With r²SCAN with HSE06 band edges, we obtain for Siᵢ in cadmium silicon phosphide chalcopyrite (under the most favorable growth conditions for the defect) (remark: further charges may be stable) an energy of formation for net charge +4 with the electron chemical potential at the VBM of 1.51 eV, an energy of formation for net charge +3 with the electron chemical potential at the VBM of 1.57 eV, an energy of formation for net charge +2 with the electron chemical potential at the VBM of 1.89 eV, an energy of formation for net charge +1 with the electron chemical potential at the VBM of 3.24 eV and an energy of formation for net charge 0 with the electron chemical potential at the VBM of 3.99 eV.
With r²SCAN+rVV10, we obtain for the (112) surface of Cu4HfTe4 in I-42m (ending in Hf over Te, from the bulk band edges) a valence band maximum below the vacuum level of 3.83 eV.
Calculations on Va(N) in Li₄Ca₂MgSi₂N₆ in C2/m, No. 12 (on the 8j site with fractional coordinates 0.18, 0.14, 0.25) with r²SCAN with HSE06 band edges (remark: further charges may be stable) yield a zero-phonon line for electron capture in charge state +2 of 3.59 eV, a structural relaxation energy after a defect of charge +2 captures an electron of 0.96 eV, a mean phonon energy ħω for electron capture at q = +2 of 64 meV, a lower bound to the Huang-Rhys S factor for electron capture at a centre in charge state +2 of 15.0, a classical CC-diagram barrier to nonradiative electron trapping by a defect of charge +2 of 1.79 eV and a PL band maximum ħω_max for radiative capture of a CBM electron in charge state +2 of 2.63 eV.
With r2SCAN meta-GGA, we obtain for a self-trapped hole in aluminium vanadate in P1̄, No. 2 a trapping energy of 0.53 eV, an energy level above the valence band maximum of 1.39 eV, a structural distortion energy ΔE_dist of 0.86 eV and a hopping barrier of 0.26 eV.